DFT results

- LuIn3O6 (R32, No. 155): r2SCAN for the defects, against the other code's G0W0 band edges p-type limit of EF − EV(G0W0) 1.40 eV, n-type Fermi-level limit below the G₀W₀ conduction band edge -1.62 eV
- gadolinium pyrosilicate (P2_1/c, No. 14): r2SCAN meta-GGA flatness of the Wulff construction 1.29, relative area of the most exposed facet family in the Wulff construction 41 %, sphericity of the Wulff shape 0.82
- sulfur trioxide trimer (R3m, No. 160): r2SCAN meta-GGA rigidity modulus 2 GPa, modulus of elasticity in tension 5 GPa
- cotunnite HfO2 (Pnma), interstitial Cu: the study of a defect (r2SCAN, against HSE06's band edges) E_f(defect) at EF = (EV + EC)/2 for the most favorable chemical potentials 5.61 eV, Cu_i formation energy (EF at midgap, elemental Cu reference) 5.61 eV
- Sc2Fe2RuAl(310) (C2/m, No. 12): r2SCAN meta-GGA workfunction 3.79 eV
- TlGa3(BO3)4 (P2/c): HSE06 hybrid DFT calculated band-gap energy 4.43 eV
- Ti5Os2O2 (I4/mmm, No. 139): r2SCAN meta-GGA volumetric mass density 9.51 g/cm3, atomization energy per atom 6.65 eV per atom, DOS(EF) 0.156 per eV per atom
- Pt35SiS36 (Pmm2): r2SCANh calculated band-gap energy 0.75 eV